First-principles data

Compound & Case & Functional & Remark & Result \\
\hline
scission of C₂H₅* into CH₃CH* and H* on the (100) face of the δ phase of Ni₂Si terminated by Ni (axes b < a < c) & - & r2SCAN+rVV10//rev-vdW-DF2 & not checked against measurements & reaction energy at infinite separation of the adsorbed species 0.42 eV \\
InGaZnO₄ with an amorphous structure & In atom (bonded to 6 O; 3.72 Å from the defect) at an O vacancy holding one H (charge +1; as H on metal; the missing O was bonded to 3 In and 1 Zn; nearest metals Zn at 2.1 Å, In at 2.1 Å, In at 2.6 Å, In at 2.8 Å and Ga at 3.0 Å) & r2SCAN meta-GGA & such values missed their lab check, which had only other elements; a learned potential made the glass; the structure isn't a minimum in HSE06 & ¹¹⁵In quadrupole coupling C_Q (eQV_zz/h) 217 MHz; asymmetry ηQ of the quadrupole coupling tensor 0.39 \\